When Cs2Pt3Se4 in Fmmm, No. 69 is calculated with r²SCAN+rVV10, the elastic stiffness constant C11 is 64.5 GPa, the elastic stiffness constant C12 is 35.6 GPa, the elastic stiffness constant C13 is 11.8 GPa, the elastic stiffness constant C22 is 67.2 GPa, the elastic stiffness constant C23 is 16.3 GPa and the elastic stiffness constant C33 is 27.8 GPa. We ran r²SCAN shifted to the HSE06 gap + spin-orbit coupling on PbGeI4 in C2/m and found that its calculated offset of the absorption onset above the band gap is 0.06 eV, its direct absorption onset at α = 10 μm⁻¹ is 2.82 eV, its α_dir(589 nm) is 0.00 per μm and its photovoltaic efficiency limit of a 0.5 μm film from direct optical transitions is 15.4 %.